DFT results

compound; symmetry; system; functional; theoretical band-gap energy [eV]
MoRu2Al; Fm-3m, #225; using the NbRu2Al cell parameters; AM05+SOC; 0.00
MgScGaO4; R3m, #160; (0001)-plane biaxial strain: +3%, cell clamped out of plane; GGA-PBEsol; 2.90
AlBN2; Amm2, #38; -; GW (G0W0 from PBE); 3.72
Y2ScAlO6; P-6m2, #187; at a pressure of 3 GPa; HSE06; 4.92